Q: What does SevenNet-0 (machine-learned potential) give for the neutral Se$_{\mathrm{Te}}$ defect (next to 3 W) in orthorhombic WMoSe$_{2}$Te$_{2}$ [Pmm2] (24-atom supercell, elemental reference states) (remark: doubtful: it includes the strain energy of another functional's geometry)?
A: The formation energy is -0.77 eV.

Task: estimate the r²SCAN result for the neutral Sn$_{\mathrm{Zn}}$ defect in rhombohedral Rh$_{2}$ZnSn$_{4}$ [R$\bar{3}$m] (28-atom supercell, elemental reference states).
Answer: formation energy 0.26 eV

Q: What does r2SCAN+rVV10 give for the neutral Rb$_{\mathrm{i}}$ defect in tetragonal Cs$_{3}$RbBr$_{4}$ [I4/mmm] (32-atom supercell, elemental reference states)?
A: The formation energy is 1.73 eV.

Q: What does LAK give for a neutral Al vacancy in Cr6AlP [Pm-3] (32-atom cell, from the pure elements) (remark: doubtful: it includes the strain energy of another functional's geometry)?
A: The formation energy is 2.76 eV.

Task: estimate the r²SCAN result for a neutral Mo interstitial in AcMoGeO6 [P312] (27-atom cell, from the pure elements) (remark: doubtful: it includes the strain energy of another functional's geometry).
Answer: formation energy 3.16 eV

Q: What does GGA-PBEsol give for the neutral In$_{\mathrm{As}}$ defect (site 2 of 3) in monoclinic InGa$_{7}$P$_{5}$As$_{3}$ [Cm] (32-atom supercell, elemental reference states) (remark: doubtful)?
A: The formation energy is 2.15 eV.

Task: estimate the BEEF-vdW result for the neutral Ni$_{\mathrm{Cu}}$ defect in rhombohedral Ni$_{2}$CuAl$_{2}$ [R3m] (35-atom supercell, elemental reference states) (remark: doubtful: it includes the strain energy of another functional's geometry).
Answer: formation energy -0.35 eV

Q: What does r²SCAN give for the neutral V$_{\mathrm{Pt}}$ defect in rhombohedral Pt$_{6}$Ga$_{8}$Si [R$\bar{3}$] (30-atom supercell, elemental reference states)?
A: The formation energy is 1.98 eV.

Task: estimate the r²SCAN result for a neutral H interstitial in Sn3Ge3Se2Te4 [P1] (24-atom cell, from the pure elements) (remark: doubtful: it includes the strain energy of another functional's geometry).
Answer: formation energy 1.20 eV

Task: estimate the GGA-PBEsol result for a neutral Cd vacancy in pyrite-type CdSe2 [Pa-3] (24-atom cell, Se-rich).
Answer: formation energy 1.00 eV

Q: What does r²SCAN give for the neutral V$_{\mathrm{Ge}}$ defect (next to 2 Ge and 2 Si) in rhombohedral SiGe [R3] (32-atom supercell, Ge-rich conditions)?
A: The formation energy is 1.85 eV.

Q: What does MACE-MPA-0 (machine-learned potential) give for the neutral Ga$_{\mathrm{Ca}}$ defect (14-fold site) in orthorhombic Ca$_{5}$MgGa$_{2}$ [Fmmm] (32-atom supercell, elemental reference states)?
A: The formation energy is 0.04 eV.

Q: What does PET-MAD-S 1.6 (machine-learned potential) give for the neutral V$_{\mathrm{Au}}$ defect (site 1 of 4) in trigonal Au$_{4}$In$_{3}$Sb$_{3}$ [P3m1] (30-atom supercell, elemental reference states)?
A: The formation energy is 0.28 eV.

Task: estimate the HSE result for the neutral H$_{\mathrm{i}}$ defect in rhombohedral CuRhF$_{6}$ [R$\bar{3}$] (32-atom supercell, elemental reference states) (remark: doubtful: it includes the strain energy of another functional's geometry).
Answer: formation energy -1.97 eV

Q: What does GGA-PBEsol give for the neutral Co$_{\mathrm{La}}$ defect in tetragonal La$_{2}$Co$_{3}$PtAs$_{4}$ [P$\bar{4}$m2] (30-atom supercell, elemental reference states)?
A: The formation energy is 5.49 eV.

Q: What does r2SCAN+rVV10 give for the neutral V$_{\mathrm{Al}}$ defect in hexagonal Ta$_{2}$CoAl$_{3}$ [P6$_{3}$/mmc] (36-atom supercell, elemental reference states)?
A: The formation energy is 3.31 eV.